Simulation summary

Q: What does r²SCAN+U+rVV10 give for Cl6 Cs1 W1 (133) [C2/c] (terminated by 2 Cl (out of Cl6 Cs1 W1), with CsWCl4 (out of Cl6 Cs1 W1) and Cl6 Cs1 W1 beneath)?
A: The magnetization integrated within the sphere around each topmost W atom is 0.62 μ_B.

Q: What does DFT-r2SCAN give for Cu1 Li2 O8 W2 (2-10) [P-1] (terminated by O (out of CuO4), with Li (out of LiO2), 2 O (out of LiO2), W, CuO3 (out of CuO4) and W beneath)?
A: The magnetization integrated within the sphere around each topmost Cu atom is 0.63 μ_B.

Task: estimate the DFT-r2SCAN result for 6H-perovskite Ba3MgRu2O9 (10-10) (terminated by half a plane of Ba2Mg2, with O beneath).
Answer: magnetization integrated within the sphere around each topmost Ru atom 1.39 μ_B

Q: What does DFT-r2SCAN give for Co1 Fe1 Ge4 (110) [Cmmm] (terminated by half a plane of Co, with Ge beneath)?
A: The magnetization integrated within the sphere around each topmost Co atom is 1.02 μ_B and the magnetization integrated within the sphere around each topmost Fe atom is 1.09 μ_B.

Q: What does r²SCAN+U give for La7 Mo7 O30 (10-10) [R-3] (terminated by 2 O (out of 5 O), with 2 O (out of 3 O), La (out of LaO), LaO, Mo, Mo (out of MoO), O, O (out of MoO), O (out of LaO), O, O (out of 3 O), 2 O, 3 O (out of 5 O) and LaMo beneath)?
A: The magnetization integrated within the sphere around each topmost Mo atom is 0.01 μ_B.

Q: What does DFT-r2SCAN give for Co1 Mo1 P1 (001) [Pnma] (Mo-terminated, with P beneath)?
A: The magnetization integrated within the sphere around each topmost Co atom is 1.04 μ_B.

Q: What does DFT-r2SCAN give for the (0001) surface of La5Sn3 [P63/mcm] (ending in half a plane of La over La3Sn3)?
A: The magnetization integrated within the sphere around each topmost La atom is 0.29 μ_B.

Q: What does r²SCAN+rVV10 give for Se3 V2 (20-1) [C2/m] (Se-terminated, with Se and Se beneath)?
A: The magnetization integrated within the sphere around each topmost V atom is 0.81 μ_B.

Task: estimate the r²SCAN+U result for Ba1 Ni2 O8 P2 (01-12) [R-3] (O-terminated, with Ni beneath).
Answer: magnetization integrated within the sphere around each topmost Ni atom 1.65 μ_B

Q: What does r²SCAN+U give for Cr1 La1 O4 Sr1 (100) [I4mm] (Cr1 La1 O4 Sr1-terminated, with Cr1 La1 O4 Sr1 beneath)?
A: The magnetization integrated within the sphere around each topmost Cr atom is 2.28 μ_B.

Q: What does DFT-r2SCAN give for Co4 Ga3 Ge1 (100) [P4/mmm] (terminated by half a plane of Co, with Ga3Ge beneath)?
A: The magnetization integrated within the sphere around each topmost Co atom is 1.57 μ_B.

Task: estimate the DFT-r2SCAN result for L21 Co2ZrAl (100) (terminated by half a plane of Co, with ZrAl beneath).
Answer: magnetization integrated within the sphere around each topmost Co atom 1.38 μ_B